Simulation summary

4H-SiC, Ga-B pair (Ga_Si–B_Si), 4H host, C1-symmetric defect of net charge 0; PBEsol at r2SCAN's lattice; smallest bond length r(B–C) at the defect centre (96-site cell, one-point Brillouin-zone sampling) 1.663 angstrom